Simulation summary

At the DFT-HSE06 level, I on Sb's site in AlSb (F-43m) (remark: a charge may not be stable; a further charge may be stable) shows a lower limit of the stable charge states of -2 e. At the DFT-HSE06 level, O on S's site in Zn4SeS3 (P-43m) (an ordered alloy) shows an only stable charge state of 0.00 e. At the HISS level, Al_As in cubic AlAs (total magnetic moment 2 μB for q = 0 and 1 μB for q = -1) shows a mass-weighted displacement ΔQ between charge states 0 and -1 of 2.04 amu^½ Å and a largest atomic displacement between the 0 and -1 charge states of 0.14 Å. At the level of a mean-field microkinetic model on r2SCAN+rVV10//rev-vdW-DF2 (worse than guessing on published processes), thermal ALD of Ni on Ni(111) using Ni(CO)₄ and N₂H₄ (doses: 10 Pa for 2 s then 100 Pa for 10 s, with 5 s purges) (remark: this model missed its lab check; the model has no sink for the precursor's carbon, so any that stays limits growth; saturation is unsure, as dense layers rebuild the surface; unlimited, CVD-like growth from an endless supply of gas, with solid C favoured) shows a net per-cycle Ni growth at 100 °C of 1.3 atoms/nm² and a net per-cycle Ni growth at 200 °C of 870 atoms/nm².